Calculated properties

| crystal | case | theory | contribution of carbon 2p atomic orbitals to the molecular orbital that loses an electron on vertical ionization [%] | contribution of niobium 4d atomic orbitals to the molecular orbital that loses an electron on vertical ionization [%] | contribution of hydrogen 1s atomic orbitals to the molecular orbital that loses an electron on vertical ionization [%] | contribution of fluorine 2p atomic orbitals to the molecular orbital that loses an electron on vertical ionization [%] | RMS radius of the orbital vacated by vertical ionization [Å] |
|---|---|---|---|---|---|---|---|
| gaseous Nb(tBu)F4 | name: (tert-butyl)tetrafluoroniobium | ωB97M-V//ωB97X-D3(BJ) | 49 | 22 | 16 | 6 | 1.9 |